DFT results

compound  symmetry  system  functional  result
cadmium silicon phosphide  I-42d, tetragonal  -  r2SCAN+rVV10  mean mass of the heavier carrier 0.44 mₑ
SrMg2N2  P-3m1, trigonal  -  r2SCAN+rVV10  formation energy -0.93 eV per atom
Ce3TiBi5  P6_3/mcm, hexagonal  -  GGA-PBEsol  mean linear thermal expansion at 300 K in the full quasi-harmonic approximation by PBEsol 15.8 10⁻⁶/K; share of the other modes' expansion at 300 K that stiffening modes cancel, by PBEsol 0.0 %; mismatch with 21 × 10⁻⁶/K of the mean linear thermal expansion at 300 K by PBEsol 6.5 10⁻⁶/K
beta-platinum(II) iodide  -  -  r2SCAN+D4  volume 33.2 Å³ per atom
Er2NiSn6  Cmmm, orthorhombic  -  r2SCAN meta-GGA  density 8.59 g/cm³; energy above competing phases -14 meV/atom; states at Fermi level 0.30 per eV per atom
V2GaAl5  P-4m2, tetragonal  -  r2SCAN meta-GGA  root-mean-square Fermi velocity 1.81 10⁵ m/s
CaCCl  C2/m  -  r2SCAN meta-GGA  volume 22.3 Å³ per atom
NaAcO2  R-3m, rhombohedral  element: Na  r2SCAN, harmonic  lowest optical phonon at Γ (negative if imaginary) by r2SCAN 80 cm⁻¹; highest phonon at Γ without the LO shift by r2SCAN 400 cm⁻¹; lowest phonon among the waves that double the cell (negative if imaginary) by r2SCAN -38 cm⁻¹; most imaginary phonon (negative, or 0 if there is none) by r2SCAN -38 cm⁻¹; top of the phonon spectrum by r2SCAN 483 cm⁻¹